Calculations on Ge1 I6 La1 Na1 (space group P312) with r2SCAN+rVV10 yield a crystallographic density D_x of 4.59 g/cm^3, an energy relative to the most stable decomposition products of 29 meV atom⁻¹ and a cohesive energy of the solid of 3.18 eV atom⁻¹. Calculations on Sn2BrCl3 (space group P21/m) with r2SCAN+rVV10 yield a mean atomic volume of 26.9 Å3/atom. With r2SCAN meta-GGA, we obtain for RbGeAsI6 (space group R3) a formation energy from the elements of -0.55 eV atom⁻¹. Calculations on B4 Ca1 Co4 La1 (space group P4/mmm) with r2SCAN meta-GGA yield a formation energy from the elements of -0.39 eV atom⁻¹. With r2SCAN meta-GGA, we obtain for N1 Pt1 Sr1 (space group P4/mmm) a crystallographic density D_x of 8.64 g/cm^3, an energy relative to the most stable decomposition products of 21 meV atom⁻¹, a cohesive energy of the solid of 4.89 eV atom⁻¹ and a Fermi-level density of states of 0.31 per eV per atom. Calculations on B2 Nb1 Ti2 (space group P4/mbm) with r2SCAN meta-GGA yield a mean atomic volume of 12.0 Å3/atom. Calculations on Au2 Be1 Ga1 Pb1 (space group P4/nmm) with PET-MAD, harmonic, on a structure that the potential relaxed and DFT didn't yield a frequency of the softest zone-centre optic mode with a machine-learning interatomic potential (negative when imaginary) of 29 cm⁻¹, a highest Γ-point phonon frequency without LO-TO splitting (machine-learning potential) of 379 cm⁻¹, a minimum phonon frequency over cell-doubling q-points with a machine-learned interatomic potential (negative values denote imaginary frequencies) of -9 cm⁻¹, a wavenumber of the largest imaginary mode from a machine-learned force field (written as negative, 0 if absent) of -9 cm⁻¹ and a highest phonon frequency from a machine-learned interatomic potential of 385 cm⁻¹. With r2SCAN+rVV10, we obtain for Ag2 Ba1 S2 (space group P-3m1) a Fröhlich electron–LO-phonon coupling constant α for the conduction band of 0.82, an electron Fröhlich polaron binding energy E_pol of 23.7 meV, a hole Fröhlich coupling constant α of 1.48, a large hole polaron binding energy of 43.5 meV, a ⟨ħω_LO⟩ of 29 meV and a zero-frequency permittivity ε(0) used in polaron modelling of 13.8. With DFT (PBEsol), we obtain for Ba1 H6 Ir1 Rb1 (space group F-43m) a mean atomic volume of 14.6 Å3/atom. Calculations on Sr19Sn5Te24 (space group Pm) (gap: HSE06, wavelength: 589, thickness: 500) with r2SCAN+rVV10 yield a calculated Kane energy at the minimum direct band gap of 1.64 eV. Calculations on Au1 Tl1 Zr1 (space group F-43m) with r2SCAN meta-GGA (remark: without LO-TO splitting) yield a highest-frequency Γ mode without LO–TO splitting of 164 cm⁻¹. Calculations on Ba1 N4 Na2 Ti2 (space group I4_1/acd) with r2SCAN with independent particles and HSE06's gap, at 589 nm yield an optical birefringence at λ = 589 nm (provided ħω is below the direct bandgap) of 0.106 and an index of refraction at λ = 589 nm (if hν is below the direct bandgap) of 2.52.